Within ωB97M-V//ωB97X-D3(BJ), gaseous ZrCpMe2⁺ (cation of: (cyclopentadienyl)dimethylzirconium) is found to have a ground-state multiplicity of 1. gaseous MoHCl4⁻ (anion of: tetrachlorohydridomolybdenum) was studied in ωB97M-V//ωB97X-D3(BJ), where its ground-state multiplicity equals 3. gaseous MoCl2(PMe3)⁺ (cation of: dichloro(trimethylphosphine)molybdenum) was studied in ωB97M-V//ωB97X-D3(BJ), where its ground-state multiplicity equals 4. gaseous FeCp(SiH3)(CO)⁺ (rearranged, cation of: carbonyl(cyclopentadienyl)(silyl)iron) was studied in ωB97M-V//ωB97X-D3(BJ) (remark: a ground state's spin is unsure), where its ground-state multiplicity equals 2.